{"formula": "hexagonal BaPt2Au3", "sg": "P6/mmm", "xc": "DFT (r2SCAN)", "remark": "doubtful", "density of states within about 0.4 eV of the Fermi level [states/eV per atom]": 0.358}
{"formula": "Ti5Ge3", "sg": "P63/mcm", "case": "Au substituting for Ge, 1 in 12", "xc": "MS0", "density of states within about 0.4 eV of the Fermi level [states/eV per atom]": 0.676}
{"formula": "Au9CuIn2", "sg": "P4/mmm", "xc": "hybrid DFT (HSE06)", "density of states within about 0.4 eV of the Fermi level [states/eV per atom]": 0.264}
{"formula": "Zr6TiBi2", "sg": "P31m", "case": "neutral Bi vacancy, 27-atom cell", "xc": "N12-SX", "remark": "doubtful: the average over energy may be far from the value at the Fermi level itself, and can even change the other way", "density of states within about 0.4 eV of the Fermi level [states/eV per atom]": 0.548}